HSE06+D3 run on AlGeTe₃ (P-31m, No. 162) finished: lattice parameter along the a axis = 6.900 angstrom, unit-cell edge length c = 7.295 angstrom, crystal density = 5.327 g/cm^3, mean nearest-neighbor separation = 2.584 angstrom, mean interlayer distance = 7.295 angstrom
r2SCAN run on CrHfCN (P3m1, No. 156), neutral vacant Cr site (Va(Cr)) (site 3 of 3), 48-atom cell, from the pure elements finished: energy of formation = 4.19 eV